Simulation summary

Formula; System; Theory; Shortest Cu–O(ligand) bond length [Å]; Longest bond length from Cu to the ligand's O [Å]; Cu–O(water) bond distance [Å]
aqueous [Cu(HO2)3(H2O)]⁻; "square planar, doublet, ligand bound by 3 O, protonated at O ×3; ligand, in any protonation state: peroxide"; B3LYP-D4/C-PCM with no outer waters; 1.945; 1.952; 2.055